AlHg2AgSe4 (space group I-42m, no. 121) by HSE06 → calculated lowest direct band-gap energy E_dir 0.943 eV
Ca3SiO4Br2 (space group P-1, no. 2), (110) surface plane, 8.8 Å slab by PBEsol+D3 → calculated lowest direct band-gap energy E_dir 3.711 eV
RaLi2GeSe4 (space group I-42m, no. 121), (100) surface plane, 3.5 Å slab by HSE06 → calculated lowest direct band-gap energy E_dir 2.586 eV
Cd3MgSSe3 (space group Cm, no. 8), (010) surface plane, 10.6 Å slab by HSEsol → calculated lowest direct band-gap energy E_dir 2.560 eV
Ga2Al2NP3 (space group R3m) by HSE06 → calculated lowest direct band-gap energy E_dir 0.737 eV
Ag2SiS3 (space group Cmc21, no. 36) by HSE12s → calculated lowest direct band-gap energy E_dir 2.976 eV, direction-averaged hole mass mh (harmonic mean) 0.845 m0
Li2HCl (space group R-3m, no. 166), (11-20) surface plane, 11.6 Å slab by r²SCAN → calculated lowest direct band-gap energy E_dir 4.355 eV
MgZn3Se3Te (space group R3m) by HSE06 → calculated lowest direct band-gap energy E_dir 1.631 eV